{"compound": "dinickel silicide", "space_group": "Pnma, no. 62", "system": "Co2Si prototype, b < a < c setting, pure shear stress on (010) along [100], other strains free to relax", "method": "DFT (r2SCAN)", "separation of the neighboring nickel atoms pulled apart most when sheared to 12.2% strain [angstrom]": 3.053, "separation of the neighboring nickel atoms pulled apart most when sheared to 13.1% strain [angstrom]": 3.086, "separation of the neighboring nickel atoms pulled apart most when sheared to 14% strain [angstrom]": 3.136, "separation of the neighboring nickel atoms pulled apart most when sheared to 15.8% strain [angstrom]": 3.221, "separation of the neighboring nickel atoms pulled apart most when sheared to 17.5% strain [angstrom]": 3.319}
{"compound": "nickel", "space_group": "Fm-3m, no. 225", "system": "fully relaxed (111)[1-10] shear deformation", "method": "DFT (PBEsol)", "separation of the neighboring nickel atoms pulled apart most when sheared to 14% strain [angstrom]": 2.629, "separation of the neighboring nickel atoms pulled apart most when sheared to 15.8% strain [angstrom]": 2.658, "separation of the neighboring nickel atoms pulled apart most when sheared to 17.5% strain [angstrom]": 2.688}